First-principles data

PET-MAD-S 1.6 (machine-learned potential) run on PtPdSi (F-43m), -1.5% isotropic strain within the (001) plane finished: volume = 15.2 Å³/atom
DFT (LDA) run on Mn6ZnGeC2 (P4/mmm) finished: volume = 10.3 Å³/atom